HSE06@PBE gives trigonal InAlPAs (11-20) [No. 156] (8.2 Å film) an IP of 5.74 eV.
HSE06@PBE predicts that tetragonal CsKF2 (110) [No. 123] (5.7 Å film) has an E_vac − E_CBM of 0.69 eV.